Calculated properties

1. IrNbPtTa (Pmmm): r2SCAN meta-GGA N_5d(E_F) of Ta in states/(eV·Ta atom) 0.75, N_4d(E_F) of Nb in states/(eV·Nb atom) 0.94, N_5d(E_F) of Ir in states/(eV·Ir atom) 0.33, N_5d(E_F) of Pt in states/(eV·Pt atom) 0.20
2. YCm3(PO4)4 (Cm): r2SCAN meta-GGA shortest P–O distance 1.54 Å, shortest Y–O distance 2.34 Å, shortest Cm–O bond length 2.37 Å
3. MgYZn11 (C2/m): r2SCAN meta-GGA imaginary part of the interband dielectric function at 3 eV 16, imaginary part of the interband dielectric function at 5 eV 3.9
4. MgFeRh14 (P4/mmm): r2SCAN meta-GGA (remark: metallic, and in good metals electrons carry most of the heat) ratio of bulk modulus to shear modulus 1.85, speed of longitudinal sound waves 6.10 km s⁻¹, transverse acoustic velocity 3.42 km s⁻¹, v_m 3.80 km s⁻¹, Debye temperature T_D 472 K, amorphous limit of the lattice thermal conductivity 1.3 W/m·K
5. Cu2O5W (C2/m): r2SCAN meta-GGA modulus of the Cu atomic spin moment with SO coupling 0.63 μ_B
6. Al2PuSi2 (Imma): r2SCAN meta-GGA enthalpy of formation -0.4 eV/atom
7. Cl6Na2Zr (R-3): r2SCAN+rVV10 shifted to the HSE06 gap static refractive index n(0) 1.77, high-frequency dielectric constant 3.12, n at 589 nm 1.81, birefringence in the long-wavelength limit 0.013, double refraction for 589 nm light 0.012, reciprocal dispersive power 27
8. GaSnTaO6 (P-31c): r2SCAN meta-GGA enthalpy of formation -2.3 eV/atom